With PET-OMat-S (machine-learned potential), we obtain for monoclinic AlSc5N6 (C2/m, #12) a bulk modulus of 198 GPa. Calculations on orthorhombic HgCuAgI4 (P222, #16) with SevenNet-l3i5 (machine-learned potential) yield a bulk modulus of 13 GPa. Calculations on trigonal AlIn2P2As (P3m1, #156) (keeping the In2GaP2As lattice) with r²SCAN yield a bulk modulus of 71 GPa. Calculations on chalcopyrite AlAgSe2 with PBEsol yield a bulk modulus of 62 GPa. With PET-OMat-S (machine-learned potential), we obtain for orthorhombic Bi4MnCrEu2 (Imm2, #44) a bulk modulus of 33 GPa. Calculations on monoclinic GeHf3O8 (C2, #5) with PET-OMat-S (machine-learned potential) yield a bulk modulus of 82 GPa. Calculations on TiSi3Ge4 (P-43m) with PBEsol yield a bulk modulus of 74 GPa. With SevenNet-l3i5 (machine-learned potential), we obtain for tetragonal MnSi2 (I4/mcm, #140) a bulk modulus of 160 GPa.